[DFT (r2SCAN)] K₄Be₃O₅ in C2/c, for T = 300 K: median velocity of phonons carrying heat along the worst-conducting direction = 2.1 km/s, median heat-carrier lifetime in the least thermally conductive direction = 3.3 ps